When V_O + F near the interface of a-ZrO₂ on a-Al₂O₃ (a-Al₂O₃ side of interface 1, d = 5.2 Å) is calculated with r²SCAN (remark: one site in one model; a nearby site is lower; a lower state of another sort isn't counted; a lower structure may be missing; not checked against measurements), the E_b(F) at constant q = +2 (vs. free F atom, E_b > 0 means bound) is 5.39 eV and the energy released on binding a free F atom, with the Fermi level at the valence-band maximum of amorphous ZrO₂ is 5.56 eV.
We ran HISS on (V_O + F) near the interface of amorphous SiO₂ with overlying monoclinic HfO₂(001) (a-SiO₂ side of interface 1, d = 6.2 Å) (remark: one site in one model; includes a wider rearrangement of the stack; not checked against measurements) and found that its binding energy (positive if bound) relative to a free F atom (Fermi level at the VBM of monoclinic HfO2) is 0.03 eV and its binding energy (positive if bound) relative to a free F atom (Fermi level at mid-gap of monoclinic HfO2) is 3.29 eV.